First-principles data

Fe2Pd8Au [C2/m] by MACE-MPA-0 (machine-learned potential) (remark: without LO-TO splitting) => highest-frequency Γ mode without LO–TO splitting 206 cm^-1
SrCuGa6 [P4/mmm] by r2SCAN+SOC => electronic DOS in a window of about ±0.4 eV centered on the Fermi energy 0.238 states/eV per atom
A15 Ta3Sn, vanadium on the tantalum site, 1 in 24 by HSE06 => ΔE_sub 0.13 eV
Ni3Si [Pm-3m], Ru substituting for Ni, 1 in 24 by HSE06 => ΔE_sub 0.84 eV
Al2BPAs2 [P3m1] by PBEsol (remark: without LO-TO splitting) => highest-frequency Γ mode without LO–TO splitting 645 cm^-1
(1 1 0)-oriented MoIr surface [P4/mmm], 9.7 Å film by MACE-MPA-0 (machine-learned potential) => surface formation energy 3.15 J/m^2
Cd2SnO4 [Pbam], Ag substituting for Cd, 1 in 8 by r2SCAN => unit-cell parameter a 5.594 angstrom, b lattice parameter 9.969 angstrom, c-axis length 3.188 angstrom, average distance from the dopant site to its 6 nearest neighbors 2.380 angstrom, ΔV_atom/V_atom 0.104 %
Hf3Zr2Ti2N7 [C2/m], Fe substituting for Ti, 25% Fe by PBEsol => unit-cell parameter a 9.951 angstrom, b lattice parameter 4.457 angstrom, c-axis length 7.025 angstrom, average distance from the dopant site to its 6 nearest neighbors 2.259 angstrom, ΔV_atom/V_atom 0.170 %
AlGa3Bi4S8 [P-1] by MACE-MPA-0 (machine-learned potential) => isotropic shear modulus μ (Hill approximation) 23.10 GPa, Hill-averaged Young's modulus 62.80 GPa, maximum phonon frequency at Γ (simulation cell) 348.8 cm^-1, alloy formation enthalpy from the C2/c parent compounds AlBiS2 and GaBiS2 -2.237 meV atom⁻¹, isotropic Poisson ratio (VRH) 0.359, longitudinal sound velocity vl (polycrystalline) 4.194 km/s
CrHfCN [Cm] by HSE06 => computed largest energy gap near the Fermi level 0.331 eV, computed HOMO-LUMO energy gap ΔEHL 0.331 eV, max. atomic spin moment ms 2.556 μ_B
LiCa2NSe [P4/mmm], neutral Xe interstitial, 40-atom cell, from the pure elements by HSE06 (remark: doubtful: it includes the strain energy of another functional's geometry) => defect formation energy 6.70 eV
MgCdHg2S4 [I-42m], thallium on the cadmium site (Tl_Cd), 1 in 8 by r2SCAN+D3(BJ)-ATM (remark: doubtful: the moment doesn't fit the electron count, so bands are partly filled on this k-mesh) => net magnetic moment of the simulation cell (spin only) 0.750 μ_B, max. atomic spin moment ms 0.154 μ_B
CdCr2S4 [I4_1/amd], antimony on the cadmium site (Sb_Cd), 1 in 4 by LDA (remark: doubtful: the moment doesn't fit the electron count, so bands are partly filled on this k-mesh) => computed largest energy gap near the Fermi level 0.235 eV, computed HOMO-LUMO energy gap ΔEHL 0.000 eV [experiment: undoped CdCr2S4 (spinel, Fd-3m): optical gap = 1.6 eV (300 K, approximate)]
ZrPd4Al3 [R-3m], (10-10) surface, 5.0 Å film by HSE06 => E_vac − EF 4.36 eV
HfZr5O6 [P-62m] by PBEsol => computed energy gap 0.00 eV
Cd2SSe [I41/amd], (110) surface, 7.8 Å film by r2SCAN => E_vac − E_CBM 4.75 eV
MoMnIrSi [F-43m] by PBEsol => wavenumber of the lowest-lying optical phonon at the Brillouin zone centre (negative if imaginary) 199.8 cm^-1
(10-10)-oriented Ca3RhIn3Ge2 surface [P-62m], 19.0 Å film by r2SCAN+D3(BJ) => surface formation energy 1.16 J/m^2
(0 1 0)-oriented GaTaO4 surface [Pbcn], 11.6 Å film by r2SCAN => E_vac − E_CBM 3.62 eV
Fe4Pt3Ni [P4/mmm], (110) surface, 3.8 Å film by LDA => E_vac − EF 4.98 eV
CoAu3Al6 [P3m1], neutral gold vacancy (V_Au) (next to 8 Al and 3 Au), 40-atom cell by r2SCAN => electronic DOS in a window of about ±0.4 eV centered on the Fermi energy 0.223 states/eV per atom
Hf2ZrTiN4 [P4/mmm] by MGGAC => electronic DOS in a window of about ±0.4 eV centered on the Fermi energy 0.370 states/eV per atom
HfTiS2Se2 [Pm] by PBEsol => computed energy gap 0.00 eV
BaMoO3 [P6_3/mmc], neutral barium vacancy (V_Ba) (site 1 of 2), 40-atom cell, from the pure elements by HSE06 (remark: doubtful: it includes the strain energy of another functional's geometry) => defect formation energy 4.52 eV